Ca2CuGa in Fm-3m by WC → N(E) within ~0.2 eV of E_F 0.629 states/eV per atom, Fermi-surface average of v_F 5.982 10⁵ m/s, Hill shear modulus 24.76 GPa, Hill Young's modulus E_H 62.76 GPa, elastic stiffness c11 62.04 GPa, elastic stiffness c12 36.38 GPa